First-principles data

## Cu2I4BrCl (Pm, monoclinic)
DFT-r2SCAN results
length of lattice vector a: 4.074 angstrom
b-axis length: 12.13 angstrom
unit cell dimension c: 5.262 angstrom
theoretical density: 4.914 g/cm³
average distance from each atom to its closest neighbor: 2.470 angstrom
conventional unit cell angle β: 103.0 °

## Pd5Ag2Se (I4mm, tetragonal), keeping the Pd5Ag2Te lattice
PET-OMat-S (machine-learned potential) results
incompressibility: 95 GPa

## Nb7W6O30 (P3)
MACE-MPA-0 (machine-learned potential) results
lowest Γ-point phonon frequency excluding acoustic modes (imaginary reported as negative): -197.2 1/cm

## Y2Pd3ZnSi4 (P-4m2), +2% biaxial strain in the (001) plane
OFR2 results
theoretical energy gap: 0.00 eV

## Rb5AgO2S (P4/mmm, tetragonal)
DFT-PBEsol results
volume per atom: 31.0 Å³ per atom

## Nb2Ge (I4/mmm, tetragonal)
DFT-PBEsol results
incompressibility: 185 GPa

## Pb3MoO6 (C2/m), on the lattice of Ca3MoO6
TM results
remark: doubtful: the gap is so narrow that the bands may be crossed or inverted
theoretical energy gap: 0.02 eV

## HfPt2Al (Fm-3m, cubic)
DFT-PBEsol results
formation energy: -1.00 eV atom⁻¹